We ran HSE06 + a hydrogenic model with r2SCAN's band mass on Cl replacing Se in rhombohedral bismuth selenide (space group R-3m) (substitutional on Wyckoff letter c (multiplicity 6), bismuth coordination number 3, mean neighbour distance 2.85 Å) (remark: spin-orbit coupling matters here, and is left out; this method missed its lab check) and found that its (1+/0) donor level above the valence band is 0.84 eV and its donor ionization energy (1+/0) is 0.00 eV.

We ran DD-RSH-CAM on Si replacing Al in magnesium aluminate spinel (remark: a lower state may be missing; the host's gap may be too wide; this method missed its lab check) and found that its (1+/1−) transition level above the valence band is 8.40 eV and its (1+/1−) transition level below the conduction band is 0.83 eV.

When a defect pair of Be replacing Si and Cl replacing C in 4H-silicon carbide (space group P63mc) (ground-state configuration in each charge state) is calculated with r2SCAN meta-GGA (remark: not checked against measurements), the acceptor ionization energy (0/1−) is 2.39 eV, the pressure coefficient of the (0/-1) charge transition level with respect to the valence band edge is 7 meV/GPa and the pressure coefficient of E_C − ε(0/-1) is -4 meV/GPa.

We ran HSE06 hybrid DFT on Nb replacing Ge in rutile germanium dioxide (remark: less sure for a partly filled d or f shell; the host's gap may be too narrow; this method missed its lab check) and found that its (1+/0) donor level above the valence band is 2.88 eV and its donor ionization energy (1+/0) is 0.89 eV.

We ran DD-r2SCAN on a defect pair of Ga replacing Al and N replacing O in theta-alumina (ground-state configuration in each charge state) (remark: its two charges lie on unlike sites or axes; not checked against measurements) and found that its acceptor ionization energy (0/1−) is 3.92 eV, its pressure coefficient of the (0/-1) charge transition level with respect to the valence band edge is 7 meV/GPa and its pressure coefficient of E_C − ε(0/-1) is 38 meV/GPa.

When Mn on a lattice site in carbon (C) (space group Fd-3m) (M_tot = 1 μ_B at q = 0, M_tot = 0 μ_B at q = -1) is calculated with HSE06 hybrid DFT, the acceptor ionization energy (0/1−) is 3.08 eV and the (0/1−) acceptor level below the conduction band is 2.22 eV.

We ran r2SCAN with HSE06 band edges on Ir on Cd's site in zinc-blende CdS (space group F-43m) (remark: spin-orbit coupling matters here, and is left out; less sure for a partly filled d or f shell) and found that its (2+/1+) double donor level above the valence band is 0.62 eV, its (2+/1+) double donor level below the conduction band is 1.49 eV, its (1+/0) donor level above the valence band is 1.12 eV and its donor ionization energy (1+/0) is 0.99 eV.

We ran DD-RSH-CAM on an Ar interstitial defect in hafnium silicate (HfSiO4) (space group I41/amd) (remark: the carriers may be the host's own; a lower state may be missing; this method missed its lab check) and found that its (0/2−) transition level above the valence band is 7.14 eV and its (0/2−) transition level below the conduction band is 1.75 eV.

When Mo replacing Al in wurtzite aluminum nitride (M_tot = 0 μ_B at q = +3, M_tot = 1 μ_B at q = +2) is calculated with r2SCAN meta-GGA (remark: this method missed its lab check), the (3+/2+) triple donor level above the valence band is 0.59 eV and the (3+/2+) triple donor level below the conduction band is 4.32 eV.

We ran DD-RSH-CAM on Si replacing Ba in rhombohedral barium titanate and found that its (2+/1−) transition level above the valence band is 3.95 eV and its (2+/1−) transition level below the conduction band is 1.24 eV.

When a defect pair of Li replacing Zn and N replacing O in IGZO (InGaZnO4) (space group P2/m) (ordered-cation model, O site with local environment Ga×2, Zn×2, mean 2.03 Å, N↑ − N↓ equivalent to 1 μB at q = -1 and 0 μB at q = -2) is calculated with DD-r2SCAN (remark: the pair isn't bound at some charges), the (1−/2−) double acceptor level above the valence band is 3.64 eV and the (1−/2−) double acceptor level below the conduction band is 0.44 eV.

When Y replacing Mg in Mg1 O2 Zn1 (space group Pmc21) (chemically ordered alloy) is calculated with HSE06 + a hydrogenic model with r2SCAN's band mass (remark: the host's gap may be too narrow; this method missed its lab check), the (1+/0) donor level above the valence band is 3.78 eV and the donor ionization energy (1+/0) is 0.08 eV.

We ran r2SCAN meta-GGA on a defect pair of F replacing O and P replacing Si in zirconium silicate (ZrSiO4) (space group I41/amd) (ground-state configuration in each charge state) (remark: the pair may not be bound; not checked against measurements) and found that its (2+/0) transition level above the valence band is 3.03 eV, its pressure coefficient of the (+2/0) charge transition level with respect to the valence band edge is 3 meV/GPa and its pressure coefficient of E_C − ε(+2/0) is 25 meV/GPa.

We ran HISS on a defect pair of an O interstitial defect and an O interstitial defect in beta-silicon nitride (M_tot = 1 μ_B at q = -1, M_tot = 0 μ_B at q = -2) (remark: this method missed its lab check) and found that its (1−/2−) double acceptor level above the valence band is 3.05 eV and its (1−/2−) double acceptor level below the conduction band is 3.57 eV.

When Pt replacing Zn in Mg1 Se4 Zn3 (space group P-43m) (chemically ordered alloy) is calculated with r2SCAN with HSE06 band edges (remark: spin-orbit coupling matters here, and is left out; less sure for a partly filled d or f shell; a charge may not be stable; the host's gap may be too narrow), the (1−/2−) double acceptor level above the valence band is 2.35 eV and the (1−/2−) double acceptor level below the conduction band is 0.29 eV.

When interstitial Ta in rhombohedral Bi2Te3 (space group R-3m) is calculated with r2SCAN+rVV10 with HSE06 band edges (remark: a lower state may be missing; spin-orbit coupling matters here, and is left out; less sure for a partly filled d or f shell; a charge may not be stable; this method missed its lab check), the (4+/3+) transition level above the valence band is 0.28 eV, the (4+/3+) transition level below the conduction band is 0.56 eV, the (3+/2+) triple donor level above the valence band is 0.61 eV, the (3+/2+) triple donor level below the conduction band is 0.24 eV, the (2+/1+) double donor level above the valence band is 0.81 eV and the (2+/1+) double donor level below the conduction band is 0.03 eV.

We ran DD-r2SCAN on Cr on Zn's site in wurtzite ZnO (space group P63mc) (in its lowest form at each charge) (remark: not checked against measurements) and found that its (2+/1+) double donor level above the valence band is 1.60 eV, its pressure coefficient of the (+2/+1) charge transition level with respect to the valence band edge is -21 meV/GPa and its pressure coefficient of E_C − ε(+2/+1) is 36 meV/GPa.

When a defect pair of Si replacing Hf and W replacing Hf in monoclinic hafnium oxide (ground-state configuration in each charge state) is calculated with DD-r2SCAN (remark: not checked against measurements), the (2+/1+) double donor level above the valence band is 3.52 eV, the pressure coefficient of the (+2/+1) charge transition level with respect to the valence band edge is 17 meV/GPa and the pressure coefficient of E_C − ε(+2/+1) is -9 meV/GPa.

When a defect pair of Ge replacing Zr and N replacing O in monoclinic zirconia (ground-state configuration in each charge state) is calculated with HSE06 hybrid DFT (remark: its two charges lie on unlike sites or axes; not checked against measurements), the (1+/1−) transition level above the valence band is 2.22 eV, the pressure coefficient of the (+1/-1) charge transition level with respect to the valence band edge is 3 meV/GPa and the pressure coefficient of E_C − ε(+1/-1) is -6 meV/GPa.

When a single interstitial Rh atom in a-Ta2O5 (most stable site in each amorphous cell, cell-averaged) is calculated with HSE06 on r2SCAN geometries (remark: not checked against measurements; a learned potential made the glass), the (3+/2+) triple donor level above the valence band is 2.42 eV, the (2+/1+) double donor level above the valence band is 2.85 eV and the (1+/1−) transition level above the valence band is 3.60 eV.

We ran G0W0 from r2SCAN + r2SCAN+rVV10 relaxation energies on Ge replacing Mg in Cd1 Mg3 Te4 (space group P-43m) (chemically ordered alloy) (remark: spin-orbit coupling matters here, and is left out; the host's gap may be too narrow; not converged with the cell's size; not checked against measurements) and found that its (2+/1+) double donor level above the valence band is 1.02 eV and its (1+/0) donor level above the valence band is 1.37 eV.

We ran DD-r2SCAN on a S-site vacancy in zincblende zinc sulfide (space group F-43m) (M_tot = 1 μ_B at q = +1, M_tot = 0 μ_B at q = 0) (remark: one charge is never the lowest (negative U)) and found that its (1+/0) donor level above the valence band is 1.53 eV and its donor ionization energy (1+/0) is 2.41 eV.

We ran DD-PBE0 on r2SCAN geometries on an extra V atom in amorphous Si3N4 (mean over cells' lowest sites) (remark: not checked against measurements; a learned potential made the glass; the guest binds to a flaw of the glass in some cells; charge or spin leaves the guest in some cells; inside a band) and found that its (4+/3+) transition level above the valence band is -0.18 eV.

We ran G0W0 from r2SCAN + r2SCAN+rVV10 relaxation energies on a Zn interstitial defect in Al4 As1 Sb3 (space group P-43m) (chemically ordered alloy) (remark: a lower state may be missing; spin-orbit coupling matters here, and is left out; not converged with the cell's size; not checked against measurements) and found that its (1+/0) donor level above the valence band is 0.87 eV.